First-principles data

Crystal  Symmetry  Theory  Electronic part of the relative permittivity (εel)
BeLiPO4  Pna21  r2SCAN  2.50
PbHfSe3  Pnma  r2SCAN  9.18